Co5Ni2 (C2/m), (001) surface, slab thickness = 10.8 Å | PBEsol | density of states within about 0.2 eV of the Fermi energy 1.043 states/eV per atom | degree of spin polarisation around EF -70.38 % | maximum site-projected spin moment 1.989 μB
rhombohedral ScCuO2, Li-on-Cu substitution, substitution level 1/7 | r2SCAN | a-axis lattice constant 3.212 Å | lattice parameter c 17.04 Å | mean distance between the dopant and its 2 nearest neighbours 1.821 Å | relative variation of the volume per atom -0.173 %
Zr4C3O (Cmmm) | r2SCAN | density of states within about 0.4 eV of the Fermi energy 0.244 states/eV per atom
K2MnCl4Br2 (I4/mmm) | r2SCAN | total magnetic moment per atom 0.33 μ_B/atom
Ti2VSi6 (C222), (001) surface, slab thickness = 19.4 Å | PBEsol | computed electronic band gap 0.00 eV
Sr2ZnGa2 (C2/m) | PBEsol | computed electronic band gap 0.00 eV
BaPdRhGe2 (I-4m2), Au-on-Pd substitution, substitution level 1/5 | r2SCAN | a-axis lattice constant 4.269 Å | lattice parameter c 12.13 Å | mean distance between the dopant and its 4 nearest neighbours 2.528 Å | relative variation of the volume per atom 0.318 %
Ba2CuF6 (Cmce), neutral Cu vacancy, 36-atom host supercell, chemical potentials taken from the elemental phases | HSE06 (remark: doubtful: it includes the strain energy of another functional's geometry) | ΔEf 5.65 eV
Zr2AuZn (P4/mmm), neutral Au antisite on the Zn site, 32-atom host supercell, chemical potentials taken from the elemental phases | PET-OMat-S (machine-learned potential) | ΔEf -0.39 eV
Ti3NbSi2 (Fmm2) | vdW-DF-cx | computed electronic band gap 0.00 eV
Ti3Te4 (C2/m), (110) surface, slab thickness = 10.7 Å | r2SCAN | average nearest-neighbor distance 2.676 Å | film thickness (nucleus to nucleus) 10.36 Å | smallest interatomic separation 2.583 Å
ZrCoGa2 (Cmcm), (001) surface, slab thickness = 9.5 Å | MACE-MPA-0 (machine-learned potential) | E_surf 1.85 J/m²
La2AgCu3Al4 (P-4m2), neutral La-on-Al antisite (site 1 of 3), 30-atom cell | HSE06 | density of states within about 0.4 eV of the Fermi energy 0.488 states/eV per atom
FeAl6 (Cmcm), Mn-on-Fe substitution, substitution level 1/4 | r2SCAN | substitution energy E_sub 0.01 eV
Ba3InSe4Cl (I4/mcm) | HSE06 | computed largest energy gap near the Fermi level 3.339 eV | computed electronic gap between occupied and empty levels 3.339 eV
CdZn4O5 (I-4) | HSE03 | computed electronic band gap 1.76 eV
VMoGe4 (Cmme) | PBEsol | density of states within about 0.4 eV of the Fermi energy 0.373 states/eV per atom | isotropic shear modulus μ (Hill approximation) 128.5 GPa | VRH-averaged elastic modulus E 305.7 GPa | VRH Poisson's ratio 0.190 | speed of sound (longitudinal, polycrystalline) 6.353 km/s | speed of sound (shear waves, polycrystal) 3.932 km/s
Rh5Pt2 (I4/mmm) | r2SCAN+SOC | density of states within about 0.2 eV of the Fermi energy 1.384 states/eV per atom
rock-salt GaN (Fm-3m), Nb-on-Ga substitution, substitution level 1/27 | WC (remark: doubtful: the moment doesn't fit the electron count, so bands are partly filled on this k-mesh) | computed largest energy gap near the Fermi level 0.743 eV | computed electronic gap between occupied and empty levels 0.000 eV; vs observed: undoped GaN (hexagonal, P63mc): band gap 3.4 eV
CaYCu2Ga4 (Amm2), (110) surface, slab thickness = 7.1 Å | SevenNet-l3i5 (machine-learned potential) | E_surf 0.98 J/m²
NaSrAs (F-43m), (110) surface, slab thickness = 12.6 Å | revTPSS | E_vac − E_CBM 2.58 eV
Fr2NaAlCl6 (Fm-3m), Ca substituting for Na, 1 in 4 | BEEF-vdW | computed largest energy gap near the Fermi level 3.780 eV | computed electronic gap between occupied and empty levels 0.000 eV
CaIn3 (P63/mmc), Na-on-Ca substitution, substitution level 1/6 | HSE12s | density of states within about 0.4 eV of the Fermi energy 0.454 states/eV per atom
Y2C3N6 (R-3c), Bi substituting for Y, 1 in 8 | PBEsol | computed largest energy gap near the Fermi level 3.314 eV | computed electronic gap between occupied and empty levels 3.314 eV